Relaxed structures from a DFT study of Mg on Al's site at the Al core of the 30° Shockley partial in AlSb (F-43m)

They can include metastable forms and reference structures, such as a clean host or a free molecule. Learned potentials proposed many of the starting structures, and made any amorphous part.

The defect in the perfect supercell (Al287MgSb288, charge +1), relaxed in r2SCAN:
576
Lattice="22.7057 -21.4071 0 22.7057 21.4071 0 0 0 17.4789" pbc="T T T"
Sb 22.706 -18.733 0
Al 25.228 -17.843 0.001
Sb 17.66 -15.16 0
Sb 25.225 -15.167 0.001
Al 20.183 -14.272 0.001
Al 27.747 -14.276 0.002
Sb 12.614 -11.595 -0.001
Sb 20.181 -11.595 0
Sb 27.745 -11.6 0.003
Al 15.136 -10.705 0
Al 22.705 -10.706 0.001
Al 30.267 -10.708 0
Sb 15.137 -8.027 -0.001
Sb 22.702 -8.03 0
Sb 30.246 -8.03 0.016
Al 10.091 -7.137 -0.001
Al 17.659 -7.137 0
Al 25.225 -7.139 0.002
Sb 10.092 -4.46 -0.001
Sb 17.66 -4.459 -0.001
Sb 25.229 -4.463 0
Al 5.045 -3.57 -0.001
Al 12.614 -3.568 -0.001
Al 20.184 -3.57 0
Al 27.754 -3.575 -0.001
Sb 5.046 -0.894 -0.001
Sb 12.614 -0.891 -0.001
Sb 20.184 -0.894 -0.001
Sb 27.753 -0.896 0
Sb 35.315 -0.867 0.012
Sb 42.891 -0.893 -0.002
Al 0.001 -0.003 0
Al 7.568 -0.002 0
Al 15.136 0.001 0
Al 22.707 -0.002 0
Al 30.277 -0.007 -0.001
Al 37.844 0.001 -0.001
Sb 7.569 2.674 0
Sb 15.137 2.679 0
Sb 22.706 2.674 0
Sb 30.275 2.672 -0.001
Sb 37.845 2.682 0.001
Al 10.091 3.568 0.002
Al 17.66 3.568 0
Al 25.229 3.565 0
Al 32.795 3.567 0
Al 40.368 3.569 0.001
Sb 10.092 6.244 0.001
Sb 17.66 6.245 -0.001
Sb 25.228 6.242 -0.001
Sb 32.796 6.245 -0.001
Al 12.612 7.149 0.002
Al 20.181 7.138 0.001
Al 27.75 7.133 0
Al 35.319 7.134 0
Sb 20.181 9.814 -0.002
Sb 27.751 9.809 -0.001
Al 15.151 10.71 0.028
Al 22.703 10.704 0
Al 30.273 10.701 -0.001
Sb 30.276 13.378 -0.002
Al 17.661 14.253 0.026
Al 20.175 17.833 -0.001
Sb 15.179 13.356 0.061
Al 21.444 -17.842 2.184
Sb 21.442 -15.165 2.185
Sb 29.013 -15.165 2.186
Al 16.398 -14.272 2.186
Al 23.965 -14.275 2.187
Sb 16.397 -11.594 2.185
Sb 23.962 -11.599 2.186
Sb 31.537 -11.594 2.184
Al 11.352 -10.706 2.184
Al 18.92 -10.705 2.186
Al 26.485 -10.708 2.188
Sb 11.354 -8.028 2.183
Sb 18.919 -8.028 2.185
Sb 26.474 -8.032 2.192
Sb 34.064 -8.021 2.175
Al 36.606 -7.157 2.191
Al 13.875 -7.137 2.184
Al 21.442 -7.138 2.186
Al 28.994 -7.141 2.195
Sb 6.308 -4.461 2.183
Sb 13.876 -4.459 2.184
Sb 21.445 -4.462 2.184
Sb 29.013 -4.463 2.186
Sb 36.58 -4.467 2.176
Al 8.829 -3.57 2.184
Al 16.398 -3.568 2.184
Al 23.968 -3.571 2.185
Al 31.541 -3.579 2.178
Al 39.101 -3.577 2.177
Sb 1.264 -0.893 2.184
Sb 8.83 -0.893 2.184
Sb 16.398 -0.89 2.184
Sb 23.968 -0.895 2.184
Sb 31.536 -0.897 2.185
Sb 39.105 -0.895 2.182
Al 3.785 -0.002 2.185
Al 11.352 -0.002 2.185
Al 18.922 -0.002 2.184
Al 26.491 -0.005 2.184
Al 34.053 0.01 2.193
Al 41.626 -0.004 2.183
Sb 3.785 2.674 2.185
Sb 11.352 2.675 2.186
Sb 18.922 2.675 2.184
Sb 26.49 2.672 2.184
Sb 34.056 2.687 2.188
Sb 41.627 2.674 2.184
Al 6.307 3.566 2.185
Al 13.874 3.569 2.186
Al 21.444 3.567 2.185
Al 29.013 3.563 2.184
Al 36.582 3.568 2.186
Sb 13.875 6.245 2.184
Sb 21.444 6.243 2.184
Sb 29.013 6.24 2.184
Sb 36.581 6.246 2.185
Al 8.829 7.137 2.185
Al 16.404 7.12 2.195
Al 23.966 7.134 2.185
Al 31.534 7.133 2.185
Sb 16.409 9.788 2.199
Sb 23.968 9.81 2.183
Sb 31.535 9.811 2.183
Al 11.355 10.709 2.181
Al 18.923 10.703 2.188
Al 26.49 10.701 2.184
Sb 18.951 13.38 2.196
Sb 26.493 13.378 2.182
Al 21.463 14.27 2.193
Al 29.013 14.269 2.183
Sb 21.447 16.947 2.182
Al 23.968 17.838 2.184
Sb 22.706 -18.733 4.369
Al 25.228 -17.842 4.37
Sb 17.659 -15.165 4.37
Sb 25.228 -15.165 4.37
Al 20.181 -14.274 4.37
Al 27.751 -14.273 4.371
Sb 12.613 -11.595 4.369
Sb 20.18 -11.597 4.37
Sb 27.751 -11.597 4.371
Al 15.136 -10.705 4.37
Al 22.703 -10.707 4.372
Al 30.274 -10.706 4.37
Sb 15.135 -8.027 4.369
Sb 22.698 -8.03 4.372
Sb 30.274 -8.029 4.37
Al 10.092 -7.138 4.368
Al 17.657 -7.136 4.369
Al 25.22 -7.139 4.375
Al 32.802 -7.144 4.362
Sb 10.092 -4.46 4.369
Sb 17.659 -4.459 4.369
Sb 25.228 -4.462 4.371
Sb 32.799 -4.463 4.367
Sb 40.365 -4.461 4.365
Al 5.047 -3.569 4.369
Al 12.614 -3.569 4.369
Al 20.183 -3.571 4.369
Al 27.752 -3.572 4.37
Al 35.325 -3.576 4.362
Sb 5.047 -0.893 4.369
Sb 12.614 -0.892 4.37
Sb 20.184 -0.894 4.368
Sb 27.751 -0.895 4.37
Sb 35.32 -0.894 4.368
Sb 42.889 -0.894 4.368
Al 0 -0.003 4.369
Al 7.569 -0.001 4.37
Al 15.136 -0.001 4.37
Al 22.706 -0.003 4.369
Al 30.274 -0.007 4.37
Al 37.843 -0.006 4.367
Sb 7.569 2.675 4.37
Sb 15.137 2.676 4.37
Sb 22.706 2.674 4.369
Sb 30.274 2.672 4.37
Sb 37.843 2.674 4.369
Al 10.091 3.568 4.37
Al 17.663 3.558 4.374
Al 25.229 3.565 4.369
Al 32.794 3.569 4.373
Al 40.365 3.564 4.369
Sb 10.092 6.245 4.37
Sb 17.666 6.232 4.377
Sb 25.229 6.241 4.368
Sb 32.795 6.246 4.37
Al 12.614 7.138 4.37
Al 20.185 7.133 4.372
Al 27.751 7.132 4.369
Al 35.318 7.134 4.37
Sb 12.615 9.815 4.368
Sb 20.187 9.809 4.371
Sb 27.753 9.809 4.368
Al 15.141 10.701 4.372
Al 22.709 10.701 4.371
Al 30.273 10.702 4.369
Sb 15.14 13.379 4.386
Sb 22.722 13.377 4.374
Sb 30.277 13.378 4.367
Al 17.663 14.266 4.369
Al 25.239 14.27 4.372
Sb 25.231 16.946 4.368
Al 20.182 17.835 4.367
Al 21.444 -17.842 6.554
Sb 21.443 -15.165 6.554
Sb 29.013 -15.164 6.555
Al 16.397 -14.274 6.554
Al 23.966 -14.274 6.555
Sb 16.396 -11.596 6.554
Sb 23.966 -11.598 6.555
Sb 31.537 -11.594 6.556
Al 11.351 -10.705 6.554
Al 18.919 -10.705 6.555
Al 26.489 -10.706 6.556
Sb 11.353 -8.028 6.554
Sb 18.915 -8.028 6.554
Sb 26.488 -8.03 6.555
Sb 34.057 -8.026 6.554
Al 13.874 -7.137 6.554
Al 21.437 -7.138 6.555
Al 29.014 -7.141 6.556
Al 36.583 -7.139 6.554
Sb 6.31 -4.461 6.553
Sb 13.876 -4.46 6.554
Sb 21.443 -4.461 6.554
Sb 29.014 -4.463 6.554
Sb 36.58 -4.459 6.554
Al 8.831 -3.569 6.554
Al 16.398 -3.569 6.555
Al 23.967 -3.57 6.555
Al 31.539 -3.576 6.555
Al 39.105 -3.575 6.553
Sb 1.262 -0.893 6.553
Sb 8.831 -0.892 6.554
Sb 16.398 -0.892 6.554
Sb 23.966 -0.894 6.554
Sb 31.537 -0.897 6.554
Sb 39.104 -0.895 6.553
Al 3.784 -0.001 6.554
Al 11.353 0 6.555
Al 18.924 -0.008 6.555
Al 26.489 -0.003 6.555
Al 34.059 -0.006 6.554
Al 41.627 -0.004 6.554
Sb 3.785 2.675 6.554
Sb 11.353 2.677 6.555
Sb 18.926 2.667 6.555
Sb 26.489 2.674 6.554
Sb 34.058 2.674 6.553
Sb 41.627 2.674 6.554
Al 6.307 3.567 6.555
Al 13.875 3.569 6.555
Al 21.446 3.564 6.555
Al 29.012 3.563 6.554
Al 36.581 3.564 6.554
Sb 13.876 6.246 6.556
Sb 21.448 6.24 6.555
Sb 29.012 6.241 6.554
Sb 36.58 6.242 6.554
Al 8.83 7.136 6.556
Al 16.4 7.132 6.556
Al 23.97 7.132 6.555
Al 31.532 7.137 6.554
Sb 16.401 9.808 6.556
Sb 23.972 9.808 6.554
Sb 31.535 9.813 6.553
Al 11.355 10.704 6.556
Al 18.923 10.703 6.555
Al 26.493 10.701 6.554
Sb 18.929 13.38 6.553
Sb 26.502 13.377 6.553
Al 21.45 14.269 6.553
Al 29.02 14.27 6.554
Sb 21.446 16.947 6.553
Al 23.968 17.837 6.553
Sb 22.706 -18.733 8.738
Al 25.229 -17.841 8.74
Sb 17.659 -15.164 8.738
Sb 25.228 -15.165 8.739
Al 20.182 -14.274 8.739
Al 27.751 -14.273 8.74
Sb 12.613 -11.595 8.738
Sb 20.18 -11.597 8.738
Sb 27.751 -11.597 8.74
Al 15.136 -10.705 8.739
Al 22.703 -10.706 8.739
Al 30.275 -10.705 8.742
Sb 15.135 -8.027 8.739
Sb 22.698 -8.03 8.737
Sb 30.274 -8.028 8.741
Al 10.092 -7.137 8.74
Al 17.657 -7.136 8.74
Al 25.22 -7.139 8.736
Al 32.802 -7.143 8.748
Sb 10.092 -4.46 8.739
Sb 17.659 -4.459 8.739
Sb 25.228 -4.462 8.739
Sb 32.799 -4.463 8.741
Sb 40.366 -4.461 8.74
Al 5.047 -3.569 8.738
Al 12.614 -3.569 8.739
Al 20.183 -3.571 8.741
Al 27.753 -3.572 8.74
Al 35.325 -3.575 8.746
Sb 5.047 -0.893 8.738
Sb 12.614 -0.892 8.739
Sb 20.184 -0.895 8.741
Sb 27.751 -0.895 8.738
Sb 35.32 -0.893 8.739
Sb 42.889 -0.893 8.739
Al 0 -0.002 8.739
Al 7.569 -0.001 8.739
Al 15.136 0 8.74
Al 22.706 -0.003 8.741
Al 30.274 -0.006 8.739
Al 37.843 -0.005 8.74
Sb 7.569 2.676 8.739
Sb 15.137 2.677 8.74
Sb 22.707 2.674 8.741
Sb 30.274 2.672 8.738
Sb 37.843 2.674 8.738
Al 10.091 3.569 8.74
Al 17.662 3.559 8.738
Al 25.229 3.565 8.741
Al 32.794 3.57 8.734
Al 40.365 3.565 8.739
Sb 10.092 6.246 8.741
Sb 17.666 6.234 8.735
Sb 25.23 6.241 8.74
Sb 32.795 6.247 8.737
Al 12.614 7.139 8.742
Al 20.185 7.133 8.739
Al 27.752 7.132 8.74
Al 35.319 7.134 8.738
Sb 12.615 9.816 8.743
Sb 20.188 9.809 8.738
Sb 27.753 9.809 8.739
Al 15.14 10.702 8.742
Al 22.709 10.701 8.738
Al 30.273 10.702 8.74
Sb 15.141 13.38 8.722
Sb 22.723 13.377 8.731
Sb 30.278 13.379 8.74
Al 17.664 14.267 8.739
Al 25.239 14.27 8.735
Sb 25.232 16.947 8.738
Al 20.182 17.835 8.739
Al 21.444 -17.842 10.923
Sb 21.443 -15.165 10.923
Sb 29.013 -15.164 10.925
Al 16.398 -14.272 10.923
Al 23.965 -14.275 10.924
Sb 16.398 -11.594 10.923
Sb 23.963 -11.598 10.923
Sb 31.537 -11.593 10.927
Al 11.352 -10.706 10.924
Al 18.921 -10.704 10.924
Al 26.486 -10.708 10.924
Sb 11.353 -8.028 10.924
Sb 18.919 -8.027 10.924
Sb 26.475 -8.031 10.919
Sb 34.064 -8.02 10.934
Al 36.605 -7.154 10.917
Al 13.875 -7.137 10.925
Al 21.442 -7.138 10.924
Al 28.994 -7.14 10.917
Sb 6.308 -4.461 10.923
Sb 13.876 -4.459 10.924
Sb 21.445 -4.462 10.924
Sb 29.014 -4.462 10.923
Sb 36.58 -4.465 10.931
Al 8.83 -3.57 10.924
Al 16.398 -3.568 10.925
Al 23.968 -3.571 10.925
Al 31.541 -3.577 10.932
Al 39.101 -3.575 10.93
Sb 1.264 -0.892 10.922
Sb 8.83 -0.893 10.923
Sb 16.398 -0.89 10.925
Sb 23.968 -0.895 10.925
Sb 31.536 -0.896 10.923
Sb 39.105 -0.894 10.924
Al 3.786 -0.001 10.923
Al 11.352 -0.001 10.924
Al 18.922 -0.002 10.926
Al 26.492 -0.005 10.926
Al 34.053 0.012 10.915
Al 41.627 -0.004 10.925
Sb 3.786 2.675 10.924
Sb 11.353 2.676 10.924
Sb 18.922 2.675 10.926
Sb 26.491 2.672 10.925
Sb 34.056 2.688 10.918
Sb 41.628 2.675 10.923
Al 6.307 3.567 10.924
Al 13.874 3.57 10.925
Al 21.445 3.567 10.926
Al 29.013 3.563 10.925
Al 36.582 3.568 10.922
Sb 13.875 6.247 10.927
Sb 21.445 6.243 10.926
Sb 29.013 6.241 10.924
Sb 36.581 6.247 10.922
Al 8.83 7.137 10.927
Al 16.403 7.123 10.918
Al 23.967 7.135 10.925
Al 31.534 7.134 10.924
Sb 16.408 9.792 10.915
Sb 23.968 9.811 10.925
Sb 31.536 9.811 10.924
Al 11.355 10.71 10.932
Al 18.923 10.704 10.922
Al 26.49 10.702 10.924
Sb 18.952 13.381 10.909
Sb 26.493 13.378 10.924
Al 21.464 14.271 10.914
Al 29.014 14.27 10.924
Sb 21.448 16.948 10.923
Al 23.968 17.839 10.923
Sb 15.181 13.357 13.043
Sb 22.706 -18.732 13.107
Al 25.228 -17.843 13.108
Sb 17.66 -15.16 13.108
Sb 25.226 -15.166 13.108
Al 20.184 -14.272 13.108
Al 27.748 -14.276 13.109
Sb 12.614 -11.595 13.108
Sb 20.182 -11.595 13.108
Sb 27.746 -11.6 13.109
Al 15.136 -10.705 13.109
Al 22.705 -10.706 13.11
Al 30.269 -10.707 13.112
Sb 15.137 -8.027 13.108
Sb 22.702 -8.029 13.109
Sb 30.246 -8.029 13.095
Al 32.771 -7.157 13.124
Al 10.091 -7.137 13.109
Al 17.659 -7.137 13.109
Al 25.225 -7.139 13.11
Sb 10.092 -4.46 13.108
Sb 17.66 -4.459 13.109
Sb 25.23 -4.462 13.109
Sb 32.806 -4.468 13.11
Sb 40.363 -4.464 13.114
Al 5.045 -3.57 13.108
Al 12.614 -3.568 13.109
Al 20.184 -3.57 13.11
Al 27.755 -3.574 13.111
Al 35.326 -3.544 13.118
Sb 5.047 -0.893 13.108
Sb 12.614 -0.89 13.109
Sb 20.184 -0.893 13.109
Sb 27.754 -0.896 13.109
Sb 35.314 -0.866 13.095
Sb 42.892 -0.892 13.108
Al 0.001 -0.003 13.107
Al 7.568 -0.002 13.109
Al 15.136 0.002 13.11
Al 22.707 -0.002 13.11
Al 30.278 -0.006 13.11
Al 37.844 0.003 13.109
Sb 7.569 2.675 13.109
Sb 15.137 2.68 13.11
Sb 22.707 2.675 13.11
Sb 30.275 2.672 13.109
Sb 37.845 2.683 13.107
Al 10.091 3.568 13.109
Al 17.66 3.569 13.111
Al 25.229 3.565 13.11
Al 32.796 3.567 13.108
Al 40.368 3.569 13.108
Sb 10.091 6.245 13.111
Sb 17.66 6.246 13.112
Sb 25.229 6.242 13.109
Sb 32.796 6.245 13.108
Al 12.612 7.149 13.111
Al 20.182 7.139 13.11
Al 27.751 7.133 13.109
Al 35.319 7.134 13.109
Sb 12.616 9.824 13.118
Sb 20.182 9.815 13.111
Sb 27.752 9.81 13.108
Al 15.149 10.71 13.089
Al 22.703 10.704 13.109
Al 30.273 10.702 13.109
Sb 22.709 13.381 13.109
Sb 30.276 13.379 13.108
Al 17.662 14.255 13.082
Al 25.229 14.269 13.109
Sb 25.23 16.946 13.108
Al 20.176 17.834 13.108
Al 21.451 -17.835 15.293
Sb 21.446 -15.159 15.293
Sb 29.001 -15.177 15.295
Al 16.399 -14.273 15.294
Al 23.969 -14.272 15.295
Sb 16.398 -11.595 15.293
Sb 23.966 -11.596 15.294
Sb 31.515 -11.622 15.296
Al 11.352 -10.706 15.294
Al 18.921 -10.705 15.294
Al 26.489 -10.706 15.295
Al 34.022 -10.7 15.297
Sb 33.979 -8.054 15.293
Sb 11.353 -8.028 15.293
Sb 18.919 -8.027 15.294
Sb 26.484 -8.029 15.295
Al 13.875 -7.137 15.294
Al 21.442 -7.138 15.294
Al 29.009 -7.143 15.295
Mg 36.578 -7.128 15.293
Sb 6.308 -4.461 15.293
Sb 13.876 -4.459 15.293
Sb 21.445 -4.461 15.294
Sb 29.017 -4.464 15.294
Sb 36.585 -4.358 15.293
Al 8.83 -3.569 15.294
Al 16.398 -3.568 15.294
Al 23.968 -3.571 15.295
Al 31.545 -3.579 15.294
Al 39.096 -3.541 15.293
Sb 1.261 -0.896 15.293
Sb 8.831 -0.892 15.293
Sb 16.399 -0.89 15.294
Sb 23.969 -0.894 15.294
Sb 31.539 -0.897 15.294
Sb 39.123 -0.863 15.292
Al 3.782 -0.006 15.294
Al 11.352 0.001 15.294
Al 18.922 -0.002 15.294
Al 26.492 -0.005 15.294
Al 34.06 0 15.294
Al 41.64 0.015 15.293
Sb 3.78 2.669 15.294
Sb 11.353 2.679 15.294
Sb 18.922 2.675 15.294
Sb 26.491 2.673 15.294
Sb 34.058 2.68 15.293
Sb 41.635 2.69 15.293
Al 6.301 3.557 15.294
Al 13.874 3.575 15.295
Al 21.445 3.568 15.294
Al 29.013 3.563 15.294
Al 36.582 3.566 15.294
Sb 21.444 6.244 15.294
Sb 29.013 6.241 15.293
Sb 36.581 6.246 15.293
Sb 13.875 6.253 15.295
Al 8.815 7.118 15.296
Al 16.397 7.149 15.296
Al 23.966 7.135 15.294
Al 31.534 7.134 15.294
Sb 16.392 9.824 15.296
Sb 23.967 9.812 15.293
Sb 31.535 9.811 15.293
Al 18.914 10.711 15.294
Al 26.489 10.702 15.293
Sb 18.913 13.387 15.293
Sb 26.493 13.378 15.293
Al 21.435 14.268 15.293
Al 29.014 14.27 15.293
Sb 21.443 16.946 15.292
Al 23.964 17.835 15.293
Al 32.771 -7.159 17.465
Sb 32.806 -4.47 17.477
Sb 40.363 -4.465 17.471
Al 35.324 -3.547 17.471
Sb 12.618 9.824 17.473
Sb 22.708 13.38 17.475
Al 25.229 14.269 17.477
Sb 25.229 16.946 17.477
